First-principles data

Crystal & Symmetry & Case & Theory & Remark & Result \\
\hline
the gas-phase reaction NiBr → Ni + Br & - & - & CCSD(T)//PBE0-D3(BJ) & a ground state's spin is unsure & bond dissociation enthalpy at 298 K 310.9 kJ/mol \\
α-quartz SiO2 & P3221 & B on Si's site next to interstitial Na, charge +1, C1 symmetry, local vibrational mode: the 3rd highest of 4, in a phonon gap & RPBE at r2SCAN's lattice & its lab check passed, but had no case like this & harmonic wavenumber 888 cm-1 \\
Al(CH$_3$)$_3$* + RhF$_6$* → Al(CH$_3$)$_3$F* + RhF$_5$* on RhAl(110) (Al/Rh termination) & - & - & RPBE//rev-vdW-DF2 & this method puts whole depositions too far uphill & reaction energy (each species adsorbed separately) -3.36 eV \\
bare TiN(100) surface & - & reaction AlMe3 → C3H8Al* + H* (by C-H scission, with the H going to the surface's N; AlMe3 = trimethylaluminium), in-plane cell area 1.16 nm², pressure of the gas 10 Pa & transition-state theory on optB88-vdW//r2SCAN+rVV10 & r2SCAN+rVV10 missed its lab check on sticking probabilities; the product can fall back, so it assumes a further step that takes 1 s; the product is barely a minimum; with estimated vibrations & log10 of the net rate per site in s⁻¹, ignoring competing reactions (150 °C) -17.0; log10 of the net rate per site in s⁻¹, ignoring competing reactions (250 °C) -13.8; log10 of the net rate per site in s⁻¹, ignoring competing reactions (350 °C) -12.2; log10 of the net rate per site in s⁻¹, ignoring competing reactions (450 °C) -12.5 \\